When Cr5O12 [Pbcn] is calculated with r2SCAN+U, the total magnetic moment per atom is 0.0 μB per atom.